{"compound": "MoRh intermetallic", "space_group": "No. 166", "method": "r2SCAN", "remark": "doubtful: it includes the strain energy of another functional's geometry", "ΔE_f [eV atom⁻¹]": 0.0}
{"compound": "TaCr2V2N5", "space_group": "R3m", "system": "at 4 GPa", "method": "PBE", "remark": "doubtful", "a-axis lattice constant [Å]": 2.985, "unit-cell parameter c [Å]": 35.65, "mass density [g/cm³]": 8.274, "mean nearest-neighbour distance [Å]": 2.067, "mean Cr-site bond distance (CN = 6) [Å]": 2.076}